Simulation summary

According to DD-RSH-CAM, Ag_Zn in ZnTe (#216) (remark: this charge state isn't settled) has a distance from the Ag atom to its nearest neighbour, Te (charge +1) of 2.70 Å, a displacement of the Ag atom from the lattice site (charge +1) of 0.02 Å, a distance from the Ag atom to its nearest neighbour, Te (charge 0) of 2.68 Å, a displacement of the Ag atom from the lattice site (charge 0) of 0.01 Å, a distance from the Ag atom to its nearest neighbour, Te (charge -1) of 2.68 Å and a displacement of the Ag atom from the lattice site (charge -1) of 0.03 Å.